Task: estimate the r2SCAN meta-GGA result for Ti2ZrHfSi8 (space group Pm, no. 6) (-1.6% (100) biaxial strain).
Answer: longest center-to-vertex distance in the Zr coordination polyhedron 2.873 angstrom and out-of-plane strain normal to (100) 1.001 %

Q: What does HSE06+D3 give for ZrTi3Se12 (space group Cm) (+1% uniaxial strain along [100])?
A: The longest center-to-vertex distance in the Zr coordination polyhedron is 2.890 angstrom and the strain averaged over the two transverse directions is -0.114 %.

Q: What does r2SCAN meta-GGA give for VZr5C6 (space group C2/m, no. 12) (-0.75% (001) biaxial strain)?
A: The longest center-to-vertex distance in the Zr coordination polyhedron is 2.385 angstrom and the out-of-plane strain normal to (001) is 0.389 %.

Task: estimate the r²SCAN+D3(BJ) result for ZrSnSe2Te2 (space group Cm, no. 8) (-3.6% (100) biaxial strain).
Answer: longest center-to-vertex distance in the Zr coordination polyhedron 2.949 angstrom and out-of-plane strain normal to (100) 2.250 %